Simulation summary

Compound; Space group; System; Method; Remark; Result
HfGe3O8; Cm; -; PBEsol; doubtful; "mean distance to the nearest neighbour 1.846 Å; lattice constant a 12.16 Å"
orthorhombic Mg3CdF8; Cmmm; +4.5% [100] uniaxial strain, lateral dimensions fixed; vdW-DF; -; mean electron effective mass 0.58 m_e